First-principles data

With LAK, we obtain for Ti_Al in AlBaSiH in P3m1 (1 in every 9, with +0.5% equibiaxial strain parallel to (0001) in the ordered crystal's frame) (remark: doubtful: it includes the strain energy of another functional's geometry) an energy of substitution of 1.2 eV. Calculations on P_C in ZnSiCS in R3m (substitution level 1/7) with DFT (r2SCAN) yield an energy of substitution of -1.6 eV. With DFT (r2SCAN), we obtain for Zr_Ti in TiHf3C4 in Cmmm (substitution level 1/4) (remark: doubtful: it includes the strain energy of another functional's geometry) an energy of substitution of -0.2 eV. Calculations on Sb_Te (next to 1 Cd and 3 Mg) in MgCdTe2 in P3m1 (substitution level 1/18) with DFT-PBE yield an energy of substitution of 2.2 eV. Calculations on zinc at the boron position in calcite-type scandium borate in R3̄c (1 in 8) with DFT-PBE yield an energy of substitution of 5.8 eV. With DFT (r2SCAN), we obtain for Ga_Ge (next to 1 Ge and 3 Si) in Ge3Si in R3m (substitution level 1/21) (remark: doubtful) an energy of substitution of 0.4 eV. With DFT-PBEsol, we obtain for As_Sb in pyrite-type AuSb2 (substitution level 1/16) (remark: doubtful: it includes the strain energy of another functional's geometry) an energy of substitution of 0.2 eV. Calculations on Ga_Si (site 3 of 4) in SnSi4C5 in P3m1 (substitution level 1/12) with optB88-vdW (remark: doubtful: it includes the strain energy of another functional's geometry) yield an energy of substitution of 1.9 eV. Calculations on Mg_In in CuPt-type GaInAs2 (substitution level 1/7) with DFT-PBEsol (remark: doubtful) yield an energy of substitution of 0.1 eV. With DFT (r2SCAN), we obtain for Bi substituting for Zn in Li3Zn in Fm-3m (1 in 8) an energy of substitution of -1.9 eV. Calculations on As substituting for S in WSTe in P-6m2 (1 in 8) with rev-vdW-DF2 yield an energy of substitution of 1.5 eV. With DFT (r2SCAN), we obtain for Cd substituting for Cu in CuInO2 in C2/m (under +0.75% of biaxial strain in the (11-20) plane, 1 in 9) an energy of substitution of 0.2 eV. With PBE+D3(BJ), we obtain for Se_As in AlAs in I-4m2 (-1% biaxial strain in the (001) plane, 1/27 doping) (remark: doubtful: it includes the strain energy of another functional's geometry) an energy of substitution of 0.2 eV. With PW91, we obtain for F_O (site 2 of 6) in TiZrHf2O8 in Pmm2 (substitution level 1/16) an energy of substitution of 0.6 eV. Calculations on Ti_Hf (site 2 of 2) in ZrHf2Se3Te3 in P3m1 (substitution level 1/8) with DFT (r2SCAN) (remark: doubtful: it includes the strain energy of another functional's geometry) yield an energy of substitution of 0.7 eV. With DFT-PBE, we obtain for Mo_Ta in Nb3Ta2N5 in P-6m2 (substitution level 1/8) an energy of substitution of 1.3 eV. Calculations on Si_Al (next to 3 As and 1 Sb) in Al4GaAs3Sb2 in Cm (substitution level 1/12) with PBE+D3(BJ) (remark: doubtful: it includes the strain energy of another functional's geometry) yield an energy of substitution of 1.7 eV. With PET-OMat-S (machine-learned potential), we obtain for As_S (site 1 of 3) in SnGeS3Se in P1 (substitution level 1/18) an energy of substitution of 1.4 eV. Calculations on Sn_In (site 2 of 5) in In5PAs4 in Cm (substitution level 1/15) with DFT-PBE (remark: doubtful: it includes the strain energy of another functional's geometry) yield an energy of substitution of 0.7 eV. With MACE-MPA-0 (machine-learned potential), we obtain for V substituting for W in TaW2Mo2N5 in P-6m2 (1 in 8) an energy of substitution of -1.4 eV. With DFT-PBEsol, we obtain for Si_Sb in famatinite-type Cu3SbSe4 (substitution level 1/4) an energy of substitution of -0.9 eV. Calculations on Ge substituting for Al in wurtzite AlP in P63mc (1 in 18) with MACE-MPA-0 (machine-learned potential) yield an energy of substitution of 1.5 eV. Calculations on Sb substituting for S in In3GaSe3S in P3m1 (under -3% of biaxial strain in the (0001) plane (on the ordered crystal's own axes), 1 in 4) with MACE-MPA-0 (machine-learned potential) (remark: doubtful: it includes the strain energy of another functional's geometry) yield an energy of substitution of 1.6 eV. Calculations on Hg_Ga (site 1 of 3) in AlGaAs2 in P1 (substitution level 1/6) with DFT (LDA) yield an energy of substitution of 1.5 eV.